Simulation summary

CrVO4-type indium orthophosphate, interstitial In, Δμ at the growth limit of lowest defect ΔH$_{f}$ / r2SCAN with HSE06 band edges (remark: further charges may be stable) / formation energy with Fermi level in mid gap: 0.58 eV
amorphous As15Te85 / r2SCAN+rVV10 / formation energy: 0.115 eV/atom